Calculated properties

| crystal | symmetry | system | theory | remark | ΔE_sub [eV] |
|---|---|---|---|---|---|
| TaIrSi | Pnma, #62 | substitutional Pb impurity at the Ir site, 1/8 substitution | DFT (LDA) | doubtful: it includes the strain energy of another functional's geometry | 6.23 |
| Ba3AlO5 | I4/mcm, #140 | substitutional Y impurity at the Ba site (10-fold site), 1/24 substitution | GAM | doubtful: it includes the strain energy of another functional's geometry | -2.12 |
| B-Ta2O5 | C2/c | Bi substituting for Ta, 1 in 8 | hybrid DFT (HSE06) | - | 8.47 |
| Hf3Zr2SSe9 | P3m1, #156 | substitutional Cl impurity at the Se site (site 1 of 9), 1/36 substitution | rVV10 | - | -0.88 |
| Cr23C6 | Fm-3m, #225 | substitutional vanadium impurity at the Cr site (12-fold site), 1/23 substitution | MS0 | - | -0.70 |
| Ag2Zn2Sn | P4/mbm, #127 | substitutional Au impurity at the Zn site, 1/12 substitution | PET-OMat-S (machine-learned potential) | - | -0.45 |
| Zr2FeAl3 | R-3m | Ta substituting for Zr, 1 in 8 | hybrid DFT (HSE06) | doubtful: it includes the strain energy of another functional's geometry | 0.35 |
| Nb | Im-3m, #229 | Sb on a lattice site, 1/54 substitution | MS-PBEl | doubtful: it includes the strain energy of another functional's geometry | -1.05 |
| Sr5Ir3O12 | P-62m | Mo substituting for Ir, 1 in 6 | r²SCAN+D3(BJ) | doubtful: the cells may be in different spin or electronic states, so their differences needn't come from the stated change | -5.10 |
| SrRhAl4Si2 | P4/mmm | Tl substituting for Al, 1 in 16 | r²SCAN+SOC | - | 1.62 |
| La2Cu3MnGe4 | C222, #21 | substitutional Si impurity at the Ge site (site 1 of 3), 1/12 substitution | hybrid DFT (HSE06) | doubtful: it includes the strain energy of another functional's geometry | 0.10 |
| RuRh2Co2Al5 | Cm, #8 | substitutional Ge impurity at the Al site (next to 6 Al, 3 Co, 4 Rh and 1 Ru), 1/15 substitution | DFT (r2SCAN) | - | 1.34 |
| Cu2InGaTe4 | I-42m, #121 | substitutional Si impurity at the Ga site, 1/4 substitution | PET-MAD-S 1.6 (machine-learned potential) | - | 1.48 |
| Bi4As2Se3 | P-3m1 | Ge substituting for As, 1 in 8 | rev-vdW-DF2 | doubtful | 0.88 |
| Hf4Zr3C7 | Cm, #8 | substitutional Si impurity at the C site (site 4 of 7), 1/21 substitution | DFT (r2SCAN) | - | 2.88 |
| SrYCuS3 | Cmcm, #63 | substitutional As impurity at the S site (5-fold site), 1/18 substitution | PET-MAD-S 1.6+D3(BJ) (machine-learned potential) | - | 2.78 |